Computed values

r2SCAN predicts that MgCu5Ga7 (Imm2) has a magnetic moment per atom of 0.00 μ_B/atom.
r2SCAN gives the (010) surface of Cu2HgGeSe3S (Cm) (remark: on the CuSe side of (010), C next to Cu, H to Se) a r²SCAN co-adsorption energy of adjacent CH4 fragments of 1.24 eV.
r²SCAN+rVV10 predicts that BiIn4Te3 (I4/mmm) has an enthalpy of formation of -0.31 eV/atom.
HSE06+D3 gives Cd4Te3Se (Pmm2) a calculated E_g^dir of 1.48 eV, a calculated E_g (with SOC) of 1.24 eV, a crystal density of 5.92 g cm⁻³ and an energy above the convex hull of competing phases of 9 meV atom⁻¹.